{"formula": "WMoSi4", "sg": "Cmmm", "case": "neutral Si vacancy (next to 3 Mo, 5 Si and 2 W), 48-atom cell", "xc": "PBEsol", "density of states within about 0.4 eV of the Fermi energy [states/eV per atom]": 0.248}